DFT results

compound, symmetry, case, method, result
KScHf3N5, R3m, (0001) surface, r2SCAN, γ_surf 0.64 J/m2
NaMg2GaTe4, Pmn21, -, r2SCAN+rVV10, V/N 33.7 Å3/atom
monoclinic AlNa₃O₃, C2/m, -, r2SCAN, calculated minimum vertical gap between the valence and conduction bands 3.78 eV
monoclinic Ti₂SO₁₀H₆, C2/c, -, r2SCAN, formation energy per atom -1.76 eV/atom
rhombohedral ordered WTe₀.₅Se₁.₅, R3m, -, G₀W₀@r2SCAN (with r2SCAN's spin-orbit coupling added), "calculated direct bandgap Eg,dir (G0W0 with SOC) 1.39 eV; calculated G0W0+SOC direct–fundamental gap difference 0.14 eV"
tetragonal Ti₂Th₂La₂TlCsO₁₂, P4mm, -, r2SCAN, formation energy per atom -3.39 eV/atom
cubic GaMn₄Se₈, F-43m, -, "r2SCAN, quasi-harmonic to first order", average linear CTE at room temperature (r2SCAN) 14.1 10⁻⁶/K; r²SCAN mean coefficient of linear thermal expansion (CLTE) between 300 and 1000 K 14.8 10⁻⁶/K; thermodynamic Gruneisen parameter γth at room temperature from the r2SCAN meta-GGA 1.18; (∂P/∂T)_V at room temperature (r2SCAN) 2.10 MPa/K
orthorhombic TiAu₂K₂Te₄, I222, -, r2SCAN+rVV10, calculated density 6.00 g/cm^3; energy relative to competing phases 111 meV atom⁻¹; cohesive energy Ec 3.37 eV/atom